First-principles data

| compound | symmetry | system | theory | remark | result |
|---|---|---|---|---|---|
| clean ruthenium (0001) surface | - | reaction Ru(tmm)(CO)3 → C7H5O3Ru* + H* (by C-H scission; Ru(tmm)(CO)3 = tricarbonyl(trimethylenemethane)ruthenium) at a full inhibitor layer of 3-hexyne (bound by hexyne → C6H9* + ½ H2; 3.2 per nm²), less one molecule per cell,, 1.57 nm² supercell, gas pressure 10 Pa | transition-state theory on r2SCAN+rVV10 | not checked against measurements; with estimated vibrations | log10 of the prefactor of the reaction from the adsorbed state in s⁻¹ (250 °C) 12.5; log10 of the rate constant of the reaction from the adsorbed state in s⁻¹ (250 °C) 2.3 |
| hydroxylated monoclinic ZrO2(-111), with 4.5 bridging OH per nm² | - | reaction C5H7O2* + H2 → Hacac + H* at a full inhibitor layer of acetylacetone (enol) (bound by Hacac + OH* → C5H7O2* + H2O; 3.0 per nm²), 1.33 nm² cell, gas at 10 Pa | transition-state theory on r2SCAN+rVV10 | this method missed its lab check on layers' densities and losses | log10 of the rate constant of desorption of the gaseous product in s⁻¹ (250 °C) 12.2; log10 of the reaction probability per collision (250 °C) -24.3 |
| cubic scandium oxide | Ia-3 | O vacancy neighboring the O vacancy (V_O–V_O), charge 0, atom: Sc with 4 O at 2.12 Å, 2.1 Å from the defect | PBEsol ΔSCF on r2SCAN geometries | such values missed their lab check, which had only other elements; less sure, as charge may have moved towards the hole | core-level Sc 2p binding-energy shift (relative to the same site in the perfect crystal) -1.42 eV; core-level Sc 2p binding-energy shift (relative to the mean over Sc's sites in the perfect crystal) -1.44 eV |
| the gas-phase dissociative electron attachment e⁻ + RuCl3Br → RuCl3 + Br⁻ | - | - | PBE0-D3(BJ)//ωB97X-D3(BJ) | not checked against measurements; a ground state's spin is unsure | thermochemical threshold energy at 0 K -1.28 eV |
| dissociative electron attachment to gas-phase PH2Cl yielding PH2⁻ + Cl | - | - | r2SCAN-D4//ωB97X-D3(BJ) | not checked against measurements | thermochemical threshold energy at 0 K 2.12 eV |
| W(110) (clean) vs. a-SiO2 (4.1 OH nm⁻²) | - | initial uptake of bis(cyclopentadienyl)dimethylhafnium with no inhibitor, P_prec = 10 Pa | transition-state theory on r2SCAN+rVV10 (no better than guessing on published processes) | this method missed its lab check on sticking probabilities; first steps on ideal surfaces, not a film's selectivity; one patch of a glass that a learned potential made; the slab has a lower form; this approach missed its lab check on selectivity; uptake on W(110) may be too high | log10 of the uptake rate on W(110) over that on SiO2 (150 °C) 0.0; log10 of the uptake rate on W(110) over that on SiO2 (250 °C) 0.0; log10 of the uptake rate on W(110) over that on SiO2 (350 °C) 0.3 |
| the gas-phase silylation NbF5 + Si2Cl6 → Nb(SiCl3)F4 + SiCl3F | - | - | ωB97X-D3(BJ) | - | Nb-F distance (reacting bond in the first reactant) 1.87 Å; Nb-F Mayer bond order (reacting bond in the first reactant) 0.93; Hirshfeld charge on the Nb in the first reactant 1.16 e; Si-Si distance (reacting bond in the second reactant) 2.31 Å; Si-Si Mayer bond order (reacting bond in the second reactant) 0.90; Hirshfeld charge on the Si at the reaction site in the second reactant 0.24 e |
| GaAs | F-43m | ordered alloy with B on 1 of 8 Ga sites, neutral Ga7BAs8 cell of symmetry F-43m, in shear on (111) along [11-2], other stresses relaxed | r2SCAN meta-GGA | - | distance between the Ga-As neighbours that the load stretches most (at 0% shear strain) 2.483 Å; distance between the Ga-As neighbours that the load stretches most (at 1.4% shear strain) 2.486 Å; distance between the Ga-As neighbours that the load stretches most (at 3.5% shear strain) 2.492 Å; distance between the Ga-As neighbours that the load stretches most (at 7% shear strain) 2.504 Å; distance between the Ga-As neighbours that the load stretches most (at 10.5% shear strain) 2.518 Å; distance between the Ga-As neighbours that the load stretches most (at 14% shear strain) 2.535 Å |
| asymmetric 35.4° grain boundary (1 -4 1)/(-11 -4 5) (Σ27) in bcc Ta | - | - | r2SCAN meta-GGA | not checked against measurements | grain boundary energy 1.36 J/m² |
| amorphous InGaZnO4 | - | O atom (bonded to 1 In, 1 Ga and 1 Zn; 3.79 Å from the defect) at an O vacancy (charge 0; the missing O was bonded to 2 In and 1 Ga; nearest metals Ga at 1.7 Å, In at 1.9 Å, In at 2.7 Å, In at 3.5 Å and In at 3.6 Å) | LAK on r2SCAN geometries | such values missed their lab check; a learned potential made the glass | quadrupole coupling C_Q of ¹⁷O 4.36 MHz |
| breaking of the Ge–O bond in the GeO2 model compound Ge(OH)3-OGe(OH)3 by the HO2⁻ ion (its O–O bond remaining unbroken) under aqueous conditions | - | plus 3 explicit H2O, etchant conc. 1 M, proceeding associatively | ωB97M-V/C-PCM//B3LYP-D4 | this method missed its lab check; the change with temperature is unreliable | log10 of the Eyring rate per bond in s⁻¹ (80 °C, 1 mol/L of etchant) 5.6 |
| Al6Re | Cmcm | randomly placed Re vacancies, 6.1 per 100 lattice sites, or 43% of the Re sites | DFT (PBEsol) | the perfect host distorts too | typical distance from Re to the nearest Re 4.50 Å; typical distance from Re to the nearest Al 2.52 Å; typical distance from Al to the nearest Al 2.69 Å |